Computed values

HSE06+D3(BJ) run on monoclinic GeN8Si5 [Pm, no. 6] finished: calculated band gap = 5.5 eV
HSEsol run on tetragonal HfO8TiZr2 [I-42m, no. 121] finished: calculated band gap = 5.0 eV